* gas-phase reaction MoO3 → MoO2 + O: optB88-vdW//PBE0-D3(BJ) (remark: not checked against measurements) molar reaction enthalpy at 298 K 628.0 kJ mol⁻¹
* BOC(CF$_{3}$)(CHC(CF$_{3}$)(O))* → hfac* + B* on the Rh(211) surface, hfac: hexafluoroacetylacetonate: harmonic transition-state theory on rev-vdW-DF2 (remark: this method missed its lab check on barriers; the barrier may be too low, as DFT didn't follow the whole path) log10 of the forward rate coefficient in s⁻¹ at 200 °C -1.8, log10 of the forward rate coefficient in s⁻¹ at 300 °C 0.9, log10 of the forward rate coefficient in s⁻¹ at 400 °C 2.8, log10 of the reverse rate constant in s⁻¹ at 300 °C, per site at unit coverages 5.5
* O interstitial in amorphous Ga$_{2}$O$_{3}$, at a site where it rests at charge 0 as a peroxide ion, with O bonded to Ga at 1.93 Å, Ga at 2.05 Å, and O bonded to Ga at 1.85 Å, Ga at 2.02 Å: HSE06 (relaxed in HSE06) (remark: a learned potential made the glass; not checked against measurements, and a related check on crystals missed; one site in one model) effective U of the defect -0.76 eV
* As DB (backed by 2 Ga) near the Al$_{2}$O$_{3}$/GaAs(001) interface (As-terminated GaAs), 0.7 Å into the GaAs from interface 1, the upper As-terminated (001) face of GaAs against Al2O3: HSE (remark: one site in one model; this method failed its lab check on Si and SiC; includes rebonding) total mass-weighted displacement, +1/-1 11.6 amu^½ Å
* isolated neutral Ar–Hg atom pair, lowest electronic state found, relative to the separate atoms: scalar-relativistic r²SCAN (remark: not checked against measurements) E$_{int}$ at R = 2.2 Å 2.343 eV, E$_{int}$ at R = 2.4 Å 1.238 eV, E$_{int}$ at R = 2.6 Å 0.642 eV, E$_{int}$ at R = 2.8 Å 0.321 eV, E$_{int}$ at R = 3 Å 0.150 eV, E$_{int}$ at R = 3.25 Å 0.047 eV
* bare Mo(110), C atom (bonded to H and 2 C, and to 3 Mo of the surface; one of 2 alike) of intact adsorbed MgCp2, coverage 0.89 per nm²: r²SCAN+rVV10 (remark: partly dissociated, with a bond stretched by over 18%) r(C-H) 1.14 Å, interatomic distance between bonded C atoms 1.48 Å, d$_{min}$(C_ads–Mo_surf) 2.34 Å, largest C(adsorbate)–Mo(surface) bond distance 2.53 Å, height above the topmost non-hydrogen atom of the adsorbate-free surface 1.9 Å
* Zr-Al compound Zr$_{2}$Al (space group I4/mcm): GGA-PBEsol (remark: not checked against measurements) G/A (ballistic) across (001) 0.698 ×10¹⁵ S/m², G/A (ballistic) across (100) 0.538 ×10¹⁵ S/m², G/A (ballistic) across (110) 0.542 ×10¹⁵ S/m², G/A (ballistic) across (101) 0.685 ×10¹⁵ S/m², G/A (ballistic) across (111) 0.657 ×10¹⁵ S/m², ⟨G/A⟩ in the ballistic limit, averaged over all plane normals 0.620 ×10¹⁵ S/m²
* the reaction Ta(NH3)I2* → Ta(NH2)(HI)I* on N-terminated ε-TaN(10-11): harmonic transition-state theory on optB88-vdW//rev-vdW-DF2 (remark: the same calculation in rev-vdW-DF2 missed its lab check on barriers; the barrier may be far too high, as the path may not begin at the reactant's lowest pose; only an estimate, as no saddle converged) log10 of the forward rate coefficient in s⁻¹ at 200 °C -7.1, log10 of the forward rate coefficient in s⁻¹ at 300 °C -3.8, log10 of the forward rate coefficient in s⁻¹ at 400 °C -1.4, decadic logarithm of the backward rate coefficient in s⁻¹ at 300 °C 7.2
* a-HfO$_{2}$ with an areal fluorine density of 6.7×10¹⁴ cm⁻², reaction Hf(CO)* + 4 F* → Hf vacancy + HfF4(CO)(g) at a top Hf atom (originally bonded to 5 F and 1 O), 1.19 nm² cell: RPBE//r²SCAN+rVV10 (remark: not checked against measurements; a state may be metastable; one patch of a glass that a learned potential made; the surface is metastable, as it has a lower form) ΔE$_{des}$ of the etch product 0.86 eV
* SiF$_{2}$I* dissociation to SiF$_{2}$* + I* on the CoSi(100) surface exposing both Co and Si: rev-vdW-DF2 stretched Si-I bond length in the TS geometry (bond breaking) 4.44 Å, absolute value of the transition-state imaginary frequency, frozen slab 30 1/cm, Q$_{ads}$^TS (Bader, net) -0.12 e, E$_{ZPE}$(TS) − E$_{ZPE}$(IS) -0.01 eV
* reaction of NbF$_{5}$ with SiHCl$_{3}$ to form Nb(SiCl$_{3}$)F$_{4}$ and HF in the gas phase: PW6B95-D3(BJ)//ωB97X-D3(BJ) (remark: not checked against measurements) ΔH of reaction at 298 K 152.1 kJ mol⁻¹
* the gas-phase ion-pair formation e⁻ + SbFCl2 → SbFCl⁺ + Cl⁻ + e⁻: PBE0-D3(BJ)//ωB97X-D3(BJ) (remark: not checked against measurements) E$_{th}$ (thermochemical, 0 K) 8.45 eV
* the reaction Al(C2H5)F2* → AlF2* + C2H5* on Al/Ir-terminated IrAl(110): r²SCAN+rVV10//rev-vdW-DF2 (remark: the same calculation in rev-vdW-DF2 missed its lab check; the saddle has no imaginary mode on a rigid slab; an earlier saddle may be higher) activation energy (E$_{a}$) relative to the adsorbed reactant state 0.06 eV, transition-state energy referenced to the vapor-phase reactant -2.34 eV
* Al_Ni substitution at the CSL Σ7 (321)[$\bar{1}$11] symmetric tilt boundary in NiAl (CsCl structure), substituting for Ni 3.5 Å from the boundary plane, one antisite atom per 0.92 nm²: r²SCAN (remark: not checked against measurements) E$_{seg}$ relative to a substitutional site in bulk NiAl (negative if bound) -0.12 eV
* gas-phase dissociative electron attachment e⁻ + AsH(NHMe)2 → AsH(NHMe)⁻ + NHMe: PBE0-D3(BJ)//ωB97X-D3(BJ) (remark: not checked against measurements) E$_{th}$ (thermochemical, 0 K) 1.70 eV
* LaF$_{3}$ (0001), ligand transfer F* + SiCl4 → Cl* + SiFCl3, which hands Cl to a top La atom (originally bonded to 9 F; already with 2 Cl in place of as many F), 1.33 nm² cell: r²SCAN+rVV10 change in zero-point energy on adsorption, before reaction 0.02 eV